First-principles data

With r2SCAN on HSE06 geometries, we obtain for Sr on Hf's site next to interstitial H in HfO2 (Pca21) (charge 0, spin 1/2, about C1 symmetry, nucleus: Hf with 7 O at 2.01 to 2.27 Å, 3.99 Å from the atom with the most spin) (remark: this charge is never the stable one; the electron may be partly the host's own; the isotropic part lacks core polarization) an isotropic hyperfine coupling constant of ¹⁷⁷Hf of 18.1 MHz and a dipolar ¹⁷⁷Hf hyperfine coupling constant T (A∥ = a_iso + 2T) of 4.96 MHz.